First-principles data

Calculations on the (100) surface of TaNb3V2C6 (C2/m) (13.8 Å film) with DFT (r2SCAN) yield a surface energy σ of 3.10 J/m2. With DFT (LDA), we obtain for InGaSb2 (Cm, No. 8) a N(E) within ~0.4 eV of EF of 0.406 states/eV per atom. With PBE+D3(BJ), we obtain for a neutral In vacancy (site 1 of 2) in InS (P-6m2) (under +3% of biaxial strain in the (0001) plane, 32-atom cell) a mean radial shift ⟨Δr⟩ of the defect's first neighbours (negative if inward) of 0.030 Å and a largest displacement magnitude among host-lattice atoms of 0.829 Å. Calculations on Ag3AuHg4Te4I4 (Pm, No. 6) with PET-OMAD-S (machine-learned potential) yield a compression modulus of 18 GPa.